Simulation summary

With r2SCAN, we obtain for B at the coincidence interface of Rh(111) with β-Si3N4(0001) (one solute atom per 1.56 nm², matched at 25:3 surface cells, rotated by 30°, Si3N4 strained by 2% and 2%) (remark: not checked against measurements; an idealized interface, with no sites tried inside the Si3N4; the host has moments that may be an artifact; may not be fully relaxed; includes a transfer of charge that parted faces wouldn't have) a free-surface segregation energy from an interstitial site in bulk Rh (negative if bound), solute on the Si3N4 fracture surface of 0.00 eV.
Calculations on an interstitial H2 molecule in a-GaZnO with Ga:Zn = 1:1 (EF at the conduction band minimum, H2 gas reservoir, average for sites adjoining voids) with r2SCAN (remark: a learned potential made the glass; not checked against measurements) yield a formation energy of intact H2 in charge state 0 of 0.12 eV.
Calculations on an O atom (neighbours Zn at 2.00 Å (which has 5 O), Zn at 2.03 Å (4 O), Zn at 2.03 Å (5 O), In at 2.11 Å (5 O); 2.57 Å from the defect) at interstitial H (charge 0; as H on metal; nearest metals Zn at 1.7 Å, Zn at 2.1 Å, Zn at 2.5 Å, Zn at 2.8 Å and Zn at 3.1 Å) in amorphous In-Zn-O with In:Zn = 1:3 with LAK on r2SCAN geometries (remark: a learned potential made the glass; the structure isn't a minimum in HSE06; this form is never the stable one in HSE06) yield a l = 0 component of the spin population in the atom's PAW augmentation sphere of 0.004 electrons and a p-projected spin density integrated over the atomic PAW sphere of 0.095 electrons.
Calculations on an F atom (in F6Mo; bonded to Mo, and to Al of the surface; one of 4 alike) of reacted MoF6 (turned into F6MoO (with O from the slab, on Al)) on amorphous Al2O3 with 7.2 F per nm² (coverage 0.90 per nm²) with HSE06 ΔSCF on r2SCAN+rVV10 geometries (remark: not checked against measurements; one small patch, and a learned potential made the glass; the surface is metastable, as it has a lower form; other products may be lower) yield a F 1s CLS vs. Mo-bonded F in gas-phase MoF6 of -0.57 eV.
With LAK, we obtain for Ta3AlC2 (P63/mmc) (remark: not checked against measurements) a Sharvin conductance per unit area through the (0001) plane of 0.0720 ×10¹⁵ S/m², a Sharvin conductance per unit area through the (10-10) plane of 0.0892 ×10¹⁵ S/m², a Sharvin conductance per unit area through the (11-20) plane of 0.0903 ×10¹⁵ S/m², a Sharvin conductance per unit area through the (10-11) plane of 0.0890 ×10¹⁵ S/m² and a ⟨G/A⟩ in the ballistic limit, averaged over all plane normals of 0.0854 ×10¹⁵ S/m².
Calculations on a ruthenium substitutional on boron in c-BP (net charge +1 per defect, number density 1 x 10^20/cm^3, scattering by free charge carriers excluded) with PBEsol (partly with r2SCAN force constants) + T-matrix and Boltzmann transport (remark: the same calculation in r2SCAN missed its lab check on dopants that give free carriers; from a small supercell, whose images affect the defect strongly) yield a mean phonon-defect scattering rate at 1.5 THz (force-constant perturbation only) of 0.034 ns⁻¹, a mean phonon-defect scattering rate at 2 THz (force-constant perturbation only) of 0.11 ns⁻¹, a mean phonon-defect scattering rate at 3 THz (force-constant perturbation only) of 0.58 ns⁻¹, a mean phonon-defect scattering rate at 4 THz (force-constant perturbation only) of 2.1 ns⁻¹, a mean phonon-defect scattering rate at 6 THz (force-constant perturbation only) of 130 ns⁻¹ and a mean phonon-defect scattering rate at 8 THz (force-constant perturbation only) of 110 ns⁻¹.
Calculations on solid Sn4(C5H2F6O4)2 (C5H2F6O4 has SMILES [O-]C([O-])(CC([O-])([O-])C(F)(F)F)C(F)(F)F) (molecular crystal, SG I41/a, 2 f.u./primitive cell) with PBE0-D4//rev-vdW-DF2 (remark: the same calculation in rev-vdW-DF2 missed its lab check on differences between like compounds) yield a static sublimation energy without vibrational contributions of 138.5 kJ/mol, a heat of sublimation at 298 K (approximated as static energy − 2RT) of 133.6 kJ/mol and a ΔE_disp (D4 part of the static sublimation energy) of 145.6 kJ/mol.
With HSE06-D3(BJ)//r2SCAN+rVV10, we obtain for the reaction Al* + PMe3(g) → Al(PMe3)* at a top Al atom (originally bonded to 4 F and 2 O) on AlOF in the amorphous phase (reconstructed surface, 1.39 nm² cell) (remark: not checked against measurements; a state may be metastable; one site of one small amorphous model) a ligand-uptake reaction energy of -1.11 eV.
Calculations on the recoil ejection of Si(NH2) from the surface of rearranged a-Si3N4 slab with NH2 and NH species (T = 0 K, supercell area 1.16 nm², one trajectory following a 15.18 eV outward normal recoil of the whole Si(NH2) species, with its Si atom 2.25 Å deeper than the topmost atom and 3 Si–N bonds to the surface) with r2SCAN molecular dynamics (remark: a learned potential made the glass) yield an E_kin,⊥(Si(NH2)) at t = 132.42 fs of 0.25 eV and an E_kin,⊥(Si(NH2)) at t = 186.79 fs of 0.32 eV.
With r2SCAN, we obtain for antipolar Pbca-HfO2 with 6.25% of the host cations replaced by erbium and 1.56% of the oxygen sites left vacant to compensate (relaxed lattice parameters and positions (zero stress), one Hf30Er2O63 SQS, no configurational averaging) (remark: not checked against measurements; 4f levels left out) a calculated band gap Eg (counting any defect levels) of 4.42 eV.
With ωB97M-V/SMD//B3LYP-D4, we obtain for the aqueous cleavage of the Ge-F bond of [GeF5-F]²⁻ by water (3 further explicit waters, in pure water, dissociative path) (remark: this method missed its lab check; continuum solvation is poor at so high a charge) a gas-phase electronic energy term in the Gibbs free energy barrier ΔG‡ at 25 °C of -163.8 kJ/mol, a continuum solvation contribution to the Gibbs energy of activation at 25 °C of 216.1 kJ/mol, a zero-point component ΔE_ZPE of the Gibbs activation energy at 25 °C of 2.8 kJ/mol, a thermal enthalpy component of the free energy barrier at 25 °C of 2.3 kJ/mol and an entropy correction (-TΔS) to the Gibbs activation energy at 25 °C of 36.4 kJ/mol.
With PBEsol on r2SCAN geometries, we obtain for a neutral aluminum monovacancy in CuAl2 (I4/mcm, no. 140) (rich conditions defined by equilibrium with the elemental solids or by vacancy formation energies falling to zero, other intermetallic or compound phases disregarded) (remark: not checked against measurements) a formation energy in the Cu-rich limit of 1.24 eV and a formation energy in the Al-rich limit of 1.50 eV.
With B2GP-PLYP-D3(BJ)//ωB97X-D3(BJ), we obtain for the gas-phase ion-pair formation e⁻ + TaCl(NMe2) → Ta(NMe2)⁺ + Cl⁻ + e⁻ (remark: not checked against measurements; a ground state's spin is unsure) a 0 K thermochemical threshold energy of 8.04 eV.
With PBEsol, we obtain for a 5-atom Rh cluster on bare θ-TaN(0001), ending in Ta (unreacted with the surface) (remark: the same calculation in r2SCAN+rVV10 missed its lab check; a larger cell may hold a lower, longer shape) an energy of the heaped or upright form less the flat-lying form of 3.84 eV.
Calculations on the initial uptake of tetrakis(ethylmethylamido)hafnium after the inhibitor butylphosphonic acid (100 Pa; a layer with a one-molecule gap in each cell wherever it stays) on clean copper (111) versus OH-terminated amorphous SiO2 (4.1 OH/nm²) (precursor supplied at 10 Pa) with transition-state theory on optB88-vdW//r2SCAN+rVV10 (no better than guessing on published processes) (remark: r2SCAN+rVV10 missed its lab check on sticking probabilities; first steps on ideal surfaces, not a film's selectivity; one patch of a glass that a learned potential made; the limits are for a further step that takes 1 s or no time; the slab has a lower form; this approach missed its lab check on selectivity; uptake on Cu(111) is rough; uptake on SiO2 may be too high) yield a lower bound on log10 of the ratio of uptake rates, Cu(111) to SiO2, at 150 °C of -40.7, a lower bound on log10 of the ratio of uptake rates, Cu(111) to SiO2, at 250 °C of -34.8, a lower bound on log10 of the ratio of uptake rates, Cu(111) to SiO2, at 350 °C of -30.7, a maximum log10 ratio of uptake rates, Cu(111) over SiO2, at 150 °C (upper bound) of -18.4, a maximum log10 ratio of uptake rates, Cu(111) over SiO2, at 250 °C (upper bound) of -16.7 and a maximum log10 ratio of uptake rates, Cu(111) over SiO2, at 350 °C (upper bound) of -15.5.
Calculations on an inhibitor layer of 1,2,4-triazole (bound by triazole → C2H3N3*) on clean Ru(0001) (supercell area of 1.57 nm²) with optB88-vdW//r2SCAN+rVV10 (remark: r2SCAN+rVV10 missed its lab check on layers' densities and losses) yield a full-layer coverage, until sites run out or further molecules gain over 1.6 eV less than the first of 4.4 molecules per nm².
Calculations on a platinum substitutional on silicon in CoSi (P2_13, no. 198) with RPBE + defect scattering theory (remark: not checked against measurements; only the initial slope, as a whole at.% may add far less; may not be converged with the cell's size; it's magnetic in only some functionals) yield a specific residual resistivity (dilute limit) of 547 μΩ cm per at.%.
Calculations on La-doped monoclinic Hf0.5Zr0.5O2 (P21/c) with La on 6.25% of cation sites and charge-compensating vacancies on 1.56% of O sites (+1% biaxial strain relative to the polar phase's (001) plane, lowest-energy orientation for this phase, one Hf15Zr15La2O63 SQS cell) with PBEsol (remark: not checked against measurements) yield a shortest axis of the pseudocubic unit cell of 5.111 angstrom, an intermediate pseudo-cubic cell parameter of 5.252 angstrom and a pseudocubic long-axis length of 5.324 angstrom.
With binary-encounter-Bethe (BEB) theory on Hartree-Fock orbitals with an ωB97M-V threshold, we obtain for gaseous GeMe3(acac) (name: (acetylacetonato)trimethylgermane) (remark: not checked against measurements) a total electron ionization cross section at 70 eV of 25.5 Å², a total electron ionization cross section at 100 eV of 25.1 Å², a total electron ionization cross section at 200 eV of 20.2 Å², a total electron ionization cross section at 500 eV of 12.0 Å² and a total electron ionization cross section at 1000 eV of 7.27 Å².
Calculations on the reaction Zr-O + H2O → Zr-OH + H-O of one molecule with one Zr-O bond in glassy ZrSiO4 (local environment of one typical 1.99 Å bond: 8 O around the attacked Zr, 1 Si and 1 Zr on the leaving O, whose remaining bond makes 160° with that bond) with PBE0-D3(BJ) on r2SCAN+rVV10 geometries (remark: the same calculation in r2SCAN+rVV10 missed its lab check on reaction energies; a learned potential made the glass; other bonds change too; the search is unsure in glasses with a metal; the attacked bond doesn't fully break) yield a product-state energy with the free molecule plus empty glass as the zero of energy (negative = more stable) of 0.95 eV.
With ωB97M-V//ωB97X-D3(BJ), we obtain for NH2⁺ formation by elimination of neutral SeCl from gas-phase SeCl(NH2)⁺ (remark: not checked against measurements) a D(0 K) of 4.98 eV.
Calculations on heavily doped β-Ga2O3 (C2/m) in which Sn occupies 2.5% of the Ga positions (N_Sn = 9.5×10²⁰ cm⁻³) (charge-neutral periodic doping, site bonded to 6 oxygen atoms, cell fixed to the undoped r2SCAN lattice, no spin-orbit interaction) with LAK on r2SCAN geometries (remark: not checked against measurements) yield a height of the Fermi level above the conduction band bottom of 1.016 eV.
Calculations on CaCu4P2 (P4_2/mnm, no. 136) (r2SCAN-optimized geometry) with PBEsol yield a resistivity–mean free path product for transport along a, constant-λ approximation of 41.2 ×10⁻¹⁶ Ω m², a ρλ along the c axis at constant λ of 17.0 ×10⁻¹⁶ Ω m² and a resistivity × mean free path (constant MFP, based on direction-averaged conductivity) of 27.9 ×10⁻¹⁶ Ω m².
With PBE0-D3(BJ), we obtain for gaseous PbEt2 an electric dipole moment of 0.19 D, an E(HOMO) of -5.75 eV, a calculated E_gap (HOMO-LUMO) of 3.50 eV, a zero-point correction of 333.3 kJ/mol, a S°_298 of 391 J/(mol K) and a calculated harmonic wavenumber of the strongest IR absorption band of 3018 cm⁻¹.
With harmonic transition-state theory on rev-vdW-DF2, we obtain for the reaction Sc(C2H5)Cp2* + H* → ScCp2* + C2H6* on Al/Sc-terminated Al3Sc(111) (remark: this method missed its lab check on barriers) a log10 of the site-normalized forward rate constant in s⁻¹ at unit coverages, 200 °C of 3.0, a log10 of the site-normalized forward rate constant in s⁻¹ at unit coverages, 300 °C of 4.9, a log10 of the site-normalized forward rate constant in s⁻¹ at unit coverages, 400 °C of 6.2 and a common logarithm of the rate constant of the back reaction in s⁻¹ per site, at 300 °C and unit coverages of -1.4.
Calculations on Sn on Ga's site in zinc-blende GaSb (F-43m) (charge +1, no free-carrier scattering) with PBEsol (partly with r2SCAN force constants) + T-matrix and Boltzmann transport (remark: the same calculation in r2SCAN missed its lab check on dopants that give free carriers; the defect's scattering is probably a little low; the host's gap nearly or wholly closes in this functional) yield a κph (T = 300 K, n_def = 1 × 10¹⁷ cm⁻³) of 29.9 W m-1 K-1, a κ_lat(300 K) at a defect concentration of 1×10¹⁸ cm⁻³ of 29.8 W m-1 K-1, a κ_lat(300 K) at a defect concentration of 1×10¹⁹ cm⁻³ of 29.0 W m-1 K-1, a phononic thermal conductivity at 300 K with 1 × 10²⁰ defects per cubic centimeter of 23.6 W m-1 K-1 and a lattice thermal conductivity at 300 K for a defect concentration of 1 × 10²¹ cm⁻³ of 12.9 W m-1 K-1.
Calculations on SiH3I(ads) → SiH2I(ads) + H(ads) on Si-terminated TaSi2(10-12) with rev-vdW-DF2 (remark: not checked against measurements) yield a reaction energy relative to isolated adsorbed species, without coadsorbate interactions of -1.06 eV.
Calculations on an In atom (bonded to 5 O at 2.06 to 2.17 Å) in amorphous In-Ga-O with In:Ga = 1:1 (undefected host, quenched structure no. 1) with HSE06 on r2SCAN geometries (remark: such values missed their lab check, which had only other elements; a learned potential made the glass; the sign means little, as η is near 1) yield a C_Q(¹¹⁵In) of -225 MHz.
Calculations on Hf(NMe2)4 adsorbed on 4H-SiC(0001), with one OH on each top Si atom (coverage 1.02 per nm², intact) with r2SCAN+rVV10 (remark: an idealized termination; at best metastable, as a reacted form is lower in r2SCAN+rVV10) yield a shortest bond from adsorbate Hf to surface O of 2.88 angstrom, a minimum H-bond length, surface O-H···N (H···acceptor distance) of 1.66 angstrom, a maximum change in Hf–N bond length upon adsorption of 0.071 angstrom and a maximum change in C–N bond length upon adsorption of 0.015 angstrom.
With transition-state theory on rev-vdW-DF2//r2SCAN+rVV10, we obtain for the reaction O-H* + HBpin → O-B(pin)* + H2 (HBpin = pinacolborane) on amorphous SiO2 surface bearing 4.1 OH groups per nm² (1.45 nm² supercell, gas pressure 10 Pa) (remark: this method missed its lab check on sticking probabilities; one patch of a glass that a learned potential made; the slab has a lower form) an Arrhenius Ea of the reaction from the adsorbed state at 250 °C of 1.15 eV, a decadic logarithm of the rate coefficient in s⁻¹ for reaction out of the adsorbed state at 250 °C of 0.1, a lg(k_rev/s⁻¹), T = 250 °C of -2.2 and a log10 of the reactive sticking probability at 250 °C of -8.7.
With PBEsol, we obtain for a perovskite SrTiO3 supercell of 8 formula units with 2 Ti replaced by In and 1 O removed (0 K clamped monodomain response, lowest-energy atomic arrangement found, zero-stress geometry in P1, axes apc ≤ bpc ≤ cpc) (remark: the same calculation in r2SCAN+rVV10 missed its lab check; the cell is polar, so this may be a frozen ferroelectric's response; omits the quantum motion that keeps real SrTiO3 non-polar) a minimum principal static relative permittivity of 40.3, an intermediate principal component of the diagonalized static dielectric tensor of 124 and a largest principal zero-frequency dielectric constant of 133.
With harmonic transition-state theory on RPBE//rev-vdW-DF2, we obtain for the surface reaction cyclo[CH(O)CH2CH2CHCHCH](ads) → cyclo[CH(O)CH2CHCHCHCH](ads) + H(ads) on Mo(110) a decadic logarithm of the forward rate coefficient in s⁻¹ at 200 °C of 11.0, a decadic logarithm of the forward rate coefficient in s⁻¹ at 300 °C of 11.4, a decadic logarithm of the forward rate coefficient in s⁻¹ at 400 °C of 11.6 and a common logarithm of the rate constant of the back reaction in s⁻¹ per site, at 300 °C and unit coverages of 7.0.